First-principles data

| crystal | symmetry | system | theory | remark | result |
|---|---|---|---|---|---|
| rhombohedral Hf6InN(3-2-12) surface | No. 148 | - | r2SCAN | - | E_surf 1.79 J/m2 |
| rhombohedral tungsten disulphide(0001) surface | No. 160 | - | r2SCAN+rVV10 | - | E_surf 0.19 J/m2 |
| GaAl2P3 | Cc | (33-1) surface | r2SCAN+rVV10 | - | E_surf 1.13 J/m2 |
| tetragonal Ti2VO4 | No. 95 | neutral Ti vacancy, Ti-rich | r2SCAN+U | - | E_f 1.85 eV |
| cubic La3YO(111) surface | No. 221 | - | r2SCAN+rVV10 | - | E_surf 1.07 J/m2 |
| K2BaMnV2O8 | P-3m1 | - | r2SCAN+U | - | bulk modulus B0 73 GPa |
| Sr2MnTeO6 | P21/c | - | HSE06 | - | calculated energy band gap 2.81 eV |
| trigonal Sc3As2S(10-13) surface | No. 164 | - | r2SCAN | - | electron work function 3.57 eV |
| trigonal Cs2Ag12Te7 | No. 147 | - | r2SCAN+rVV10 | - | enthalpy of formation -0.29 eV per atom |
| triclinic Sr15Cu8GaIr8O48 | No. 1 | - | r2SCAN+U | the magnetic order is undecided | magnetic moment per atom 0.00 μB per atom |
| monoclinic Pd5Se4(10-2) surface | No. 14 | - | r2SCAN | - | DFT-r2SCAN adsorption energy of atomic oxygen 1.66 eV; OH adsorption energy (r2SCAN) 0.79 eV; r²SCAN adsorption energy difference ΔE_O − ΔE_OH 0.86 eV |
| trigonal Rh2In3 | No. 164 | - | r2SCAN | - | enthalpy of formation -0.46 eV per atom |
| orthorhombic Fe5Ni3(221) surface | No. 65 | - | r2SCAN | - | DFT-r2SCAN adsorption energy of atomic fluorine -1.245 eV |
| rhombohedral ErNi3Al9 | No. 155 | - | r2SCAN | - | root-mean-square band velocity at EF 6.47 10⁵ m/s; a-axis plasma energy ħω_p 3.48 eV; b-axis plasma frequency 3.48 eV; ωp,c 3.07 eV |
| monoclinic Sr3ZnV12O32 | No. 8 | - | r2SCAN+U | - | enthalpy of formation -2.52 eV per atom |
| CoPt2 | I41/amd | - | r2SCAN | - | ρ_calc 17.53 g/cc; energy above the lowest-energy combination of other phases 26 meV atom⁻¹; E_coh per atom 5.49 eV per atom; DOS at EF 0.80 per eV per atom |